Simulation summary

rutile-phase TiO2 containing 1 La and 1 P in place of Ti atoms per 16 formula units, lowest-energy arrangement identified, unstressed, P1, a ≤ b in the ideal rutile setting, single-domain constant-strain response at 0 K
functional: r²SCAN+rVV10 with PBEsol's Born charges and ε∞
remark: this method missed its lab check; the rutile cell is partly reconstructed; the rutile cell can't hold a distortion that may lower it; the cell is polar, so this may be a frozen ferroelectric's response; undoped rutile TiO2 comes out much too soft
permittivity between fields of ±1 MV/cm (along c): 107
polarization induced by 1 MV/cm (along c, in the stiffer sense): 7.54 μC/cm²
energy density stored at 1 MV/cm (along c, in the stiffer sense): 3.61 J/cm³
polarization induced by 1 MV/cm (along c, in the softer sense): 11.28 μC/cm²
energy density stored at 1 MV/cm (along c, in the softer sense): 6.20 J/cm³

perovskite superlattice with SrTiO3 and CaTiO3 layered parallel to the (110) plane, 3 and 1 cation planes in turn, stress-free, space group Pnc2, pseudocubic axes a ≤ b, single domain at 0 K and fixed strain
functional: r²SCAN+rVV10 with PBEsol's Born charges and ε∞
remark: this method missed its lab check; the cell is polar, so this may be a frozen ferroelectric's response; omits the quantum motion that keeps real SrTiO3 non-polar
permittivity between fields of ±1 MV/cm (normal to the layers): 223
polarization induced by 1 MV/cm (normal to the layers): 19.69 μC/cm²
energy density stored at 1 MV/cm (normal to the layers): 7.33 J/cm³

perovskite BaZrO3:(La,K) with 1 La and 1 K on the Ba sublattice, 8 formula units, lowest-energy ordering found, zero-stress cell, space group P-4m2, pseudocubic lattice parameters a ≤ b ≤ c, single domain at 0 K under fixed strain
functional: r²SCAN+rVV10 with PBEsol's Born charges and ε∞
remark: not checked against measurements
permittivity between fields of ±1 MV/cm (along b): 47.3
polarization induced by 1 MV/cm (along b): 4.10 μC/cm²
energy density stored at 1 MV/cm (along b): 2.05 J/cm³

perovskite-phase SrTiO3 with Ba occupying 4 of the Sr sites in 8 formula units, one quasi-random cell, (110) film at 0% biaxial strain, space group Cc, pseudocubic axes a ≤ b, single domain at 0 K and fixed strain
functional: r²SCAN+rVV10 with PBEsol's Born charges and ε∞
remark: this method missed its lab check; for one orientation of the dopants; seems to include a switch that may be irreversible; the cell is polar, so this may be a frozen ferroelectric's response; omits the quantum motion that keeps real SrTiO3 non-polar
permittivity between fields of ±1 MV/cm (normal to the film): 332
polarization induced by 1 MV/cm (normal to the film, in the stiffer sense): 5.74 μC/cm²
energy density stored at 1 MV/cm (normal to the film, in the stiffer sense): 2.66 J/cm³

perovskite BaZrO3 with 1 Ga for Zr and 1 interstitial H in 8 formula units, lowest arrangement found, stress-free, space group Pm, pseudocubic axes a ≤ b ≤ c, single domain at 0 K and fixed strain
functional: r²SCAN+rVV10 with PBEsol's Born charges and ε∞
remark: not checked against measurements; its symmetry isn't settled
permittivity between fields of ±1 MV/cm (along c): 44.2
polarization induced by 1 MV/cm (along c, in the stiffer sense): 3.79 μC/cm²
energy density stored at 1 MV/cm (along c, in the stiffer sense): 1.87 J/cm³
polarization induced by 1 MV/cm (along c, in the softer sense): 3.86 μC/cm²
energy density stored at 1 MV/cm (along c, in the softer sense): 1.93 J/cm³

perovskite (BaTiO3)_8 containing 2 Ba-site Ca and 2 Ti-site Hf, single special quasi-random structure, zero-stress relaxed, space group Cm (No. 8), pseudocubic axes with a ≤ b ≤ c, monodomain, 0 K, constant-strain conditions
functional: DFT-PBEsol
remark: the same calculation in r2SCAN+rVV10 missed its lab check; the field probably drives it into or near another form; the cell is polar, so this may be a frozen ferroelectric's response; its symmetry isn't settled
permittivity between fields of ±1 MV/cm (along b): 140
polarization induced by 1 MV/cm (along b, in the stiffer sense): 4.87 μC/cm²
energy density stored at 1 MV/cm (along b, in the stiffer sense): 2.31 J/cm³
polarization induced by 1 MV/cm (along b, in the softer sense): 19.83 μC/cm²
energy density stored at 1 MV/cm (along b, in the softer sense): 10.32 J/cm³

8-formula-unit perovskite SrZrO3 cell containing 2 Na in place of Sr and 1 vacant O site, stress-free Pm cell, most stable ordering found, pseudocubic frame with a ≤ b ≤ c, single-domain state at 0 K, strain held fixed
functional: DFT-PBEsol
remark: not checked against measurements; the cell is polar, so this may be a frozen ferroelectric's response
permittivity between fields of ±1 MV/cm (along c): 37.7
polarization induced by 1 MV/cm (along c): 3.25 μC/cm²
energy density stored at 1 MV/cm (along c): 1.62 J/cm³

8-formula-unit perovskite SrZrO3 cell containing 2 In in place of Zr and 1 vacant O site, stress-free Pm cell, most stable ordering found, pseudocubic frame with a ≤ b ≤ c, single-domain state at 0 K, strain held fixed
functional: DFT-PBEsol
remark: not checked against measurements
permittivity between fields of ±1 MV/cm (along a): 33.6
polarization induced by 1 MV/cm (along a): 2.89 μC/cm²
energy density stored at 1 MV/cm (along a): 1.45 J/cm³

Ruddlesden-Popper Ca4Ti3O10, (001) film at 0% biaxial strain, space group P21/c, the ideal Ruddlesden-Popper cell's axes a ≤ b, single domain at 0 K and fixed strain
functional: r²SCAN+rVV10 with PBEsol's Born charges and ε∞
remark: this method missed its lab check; the Ruddlesden-Popper cell can't hold tilts that may lower it
permittivity between fields of ±1 MV/cm (normal to the film): 34.0
polarization induced by 1 MV/cm (normal to the film): 2.92 μC/cm²
energy density stored at 1 MV/cm (normal to the film): 1.46 J/cm³

perovskite-type SrHfO3 co-doped on the Sr sublattice with 1 Bi and 1 Li per 8 formula units, stress-free Pm cell, most stable ordering found, pseudocubic frame with a ≤ b ≤ c, single-domain state at 0 K, strain held fixed
functional: DFT (LDA)
remark: not checked against measurements; the cell is polar, so this may be a frozen ferroelectric's response
permittivity between fields of ±1 MV/cm (along c): 84.1
polarization induced by 1 MV/cm (along c): 7.35 μC/cm²
energy density stored at 1 MV/cm (along c): 2.87 J/cm³

perovskite-type BaTiO3 co-doped on the Ti sublattice with 1 Mg and 1 W per 8 formula units, most stable arrangement identified, unstressed, Cm (No. 8), pseudo-cubic frame a ≤ b ≤ c, mechanically clamped monodomain at 0 K
functional: DFT-PBEsol
remark: the same calculation in r2SCAN+rVV10 missed its lab check; seems to include a switch that may be irreversible; the cell is polar, so this may be a frozen ferroelectric's response
permittivity between fields of ±1 MV/cm (along b): 128
polarization induced by 1 MV/cm (along b, in the stiffer sense): 5.72 μC/cm²
energy density stored at 1 MV/cm (along b, in the stiffer sense): 2.54 J/cm³
polarization induced by 1 MV/cm (along b, in the softer sense): 16.70 μC/cm²
energy density stored at 1 MV/cm (along b, in the softer sense): 6.03 J/cm³

rock-salt MgO with 8 Zn for Mg in 16 formula units, one quasi-random cell, stress-free, space group P1, pseudocubic axes a ≤ b ≤ c, single domain at 0 K and fixed strain
functional: DFT (LDA)
remark: not checked against measurements; r2SCAN+rVV10 misses the rise in permittivity seen in real (Be,Mg)O films
permittivity between fields of ±1 MV/cm (along b): 15.1
polarization induced by 1 MV/cm (along b): 1.25 μC/cm²
energy density stored at 1 MV/cm (along b): 0.63 J/cm³